Computed values

| Formula | System | Theory | Remark | Length of the new Cl-Zn bond in the product [Å] |
|---|---|---|---|---|
| fluorinated (10$\bar{1}$0)-oriented wurtzite ZnO, fluorine areal density 11.9×10¹⁴ cm⁻² | ligand transfer F* + SnCl4 → Cl* + SnFCl3, which hands Cl to a top Zn atom (originally bonded to 4 F and 1 O), 1.34 nm² cell | r2SCAN+rVV10 | the surface is metastable, as it has a lower form | 2.27 |